Simulation summary

Crystal	Symmetry	Method	Result
MgHfZr2C	P4/mmm	r2SCAN	PDOS(E_F) of hafnium 5d orbitals per eV per atom of Hf 0.70; PDOS(E_F) of zirconium 4d orbitals per eV per atom of Zr 0.69; PDOS(E_F) of carbon 2p orbitals per eV per atom of C 0.059
nickel	P6_3/mmc	r2SCAN	PDOS(E_F) of nickel 3d orbitals per eV per atom of Ni 1.22
La6PdAu	I4/mmm	r2SCAN	PDOS(E_F) of lanthanum 5d orbitals per eV per atom of La 1.13; PDOS(E_F) of lanthanum 4f orbitals per eV per atom of La 0.13; PDOS(E_F) of palladium 4d orbitals per eV per atom of Pd 0.20; PDOS(E_F) of gold 5d orbitals per eV per atom of Au 0.097
SrPdGaSi2	I-4m2	r2SCAN	PDOS(E_F) of strontium 4d orbitals per eV per atom of Sr 0.24; PDOS(E_F) of palladium 4d orbitals per eV per atom of Pd 0.19; PDOS(E_F) of gallium 4s orbitals per eV per atom of Ga 0.045; PDOS(E_F) of gallium 4p orbitals per eV per atom of Ga 0.096; PDOS(E_F) of silicon 3p orbitals per eV per atom of Si 0.23
Ti3NbSn2	P-3m1	r2SCAN	PDOS(E_F) of titanium 3d orbitals per eV per atom of Ti 0.83; PDOS(E_F) of niobium 4d orbitals per eV per atom of Nb 0.36; PDOS(E_F) of tin 5s orbitals per eV per atom of Sn 0.019; PDOS(E_F) of tin 5p orbitals per eV per atom of Sn 0.087
RbAuTe	P63/mmc	r²SCAN+rVV10	PDOS(E_F) of gold 5d orbitals per eV per atom of Au 0.016; PDOS(E_F) of tellurium 5s orbitals per eV per atom of Te 0.00; PDOS(E_F) of tellurium 5p orbitals per eV per atom of Te 0.039
HfZr2Rh	Cmcm	r2SCAN	PDOS(E_F) of hafnium 5d orbitals per eV per atom of Hf 0.99; PDOS(E_F) of zirconium 4d orbitals per eV per atom of Zr 1.01; PDOS(E_F) of rhodium 4d orbitals per eV per atom of Rh 0.33
Sc13Ni2	P-1	r2SCAN	PDOS(E_F) of scandium 3d orbitals per eV per atom of Sc 0.91; PDOS(E_F) of nickel 3d orbitals per eV per atom of Ni 0.27
Ca2Rh3ZnAs4	P-4m2	r2SCAN	PDOS(E_F) of calcium 3d orbitals per eV per atom of Ca 0.27; PDOS(E_F) of rhodium 4d orbitals per eV per atom of Rh 0.78; PDOS(E_F) of zinc 3d orbitals per eV per atom of Zn 0.014; PDOS(E_F) of arsenic 4s orbitals per eV per atom of As 0.087; PDOS(E_F) of arsenic 4p orbitals per eV per atom of As 0.36
Sc3HfPt2	Pmc2_1	r2SCAN	PDOS(E_F) of scandium 3d orbitals per eV per atom of Sc 0.87; PDOS(E_F) of hafnium 5d orbitals per eV per atom of Hf 0.90; PDOS(E_F) of platinum 5d orbitals per eV per atom of Pt 0.13
Y2IrSn6	Cmmm	r2SCAN	PDOS(E_F) of yttrium 4d orbitals per eV per atom of Y 0.51; PDOS(E_F) of iridium 5d orbitals per eV per atom of Ir 0.32; PDOS(E_F) of tin 5s orbitals per eV per atom of Sn 0.040; PDOS(E_F) of tin 5p orbitals per eV per atom of Sn 0.30
GaSn2Ge	I-42d	r2SCAN	PDOS(E_F) of gallium 4s orbitals per eV per atom of Ga 0.014; PDOS(E_F) of gallium 4p orbitals per eV per atom of Ga 0.60; PDOS(E_F) of tin 5s orbitals per eV per atom of Sn 0.016; PDOS(E_F) of tin 5p orbitals per eV per atom of Sn 0.51; PDOS(E_F) of germanium 4s orbitals per eV per atom of Ge 0.015; PDOS(E_F) of germanium 4p orbitals per eV per atom of Ge 0.34
LaIrPdSi2	I-4m2	r2SCAN	PDOS(E_F) of lanthanum 5d orbitals per eV per atom of La 0.73; PDOS(E_F) of lanthanum 4f orbitals per eV per atom of La 0.079; PDOS(E_F) of iridium 5d orbitals per eV per atom of Ir 1.05; PDOS(E_F) of palladium 4d orbitals per eV per atom of Pd 0.58; PDOS(E_F) of silicon 3p orbitals per eV per atom of Si 0.40
SrRu2Sn3	Cmcm	r2SCAN	PDOS(E_F) of strontium 4d orbitals per eV per atom of Sr 0.45; PDOS(E_F) of ruthenium 4d orbitals per eV per atom of Ru 0.86; PDOS(E_F) of tin 5s orbitals per eV per atom of Sn 0.028; PDOS(E_F) of tin 5p orbitals per eV per atom of Sn 0.29
YNi3	R-3m	r2SCAN	PDOS(E_F) of yttrium 4d orbitals per eV per atom of Y 0.42; PDOS(E_F) of nickel 3d orbitals per eV per atom of Ni 0.66
Cu4Au3Ga	Immm	r2SCAN	PDOS(E_F) of copper 3d orbitals per eV per atom of Cu 0.088; PDOS(E_F) of gold 5d orbitals per eV per atom of Au 0.070; PDOS(E_F) of gallium 4s orbitals per eV per atom of Ga 0.11; PDOS(E_F) of gallium 4p orbitals per eV per atom of Ga 0.36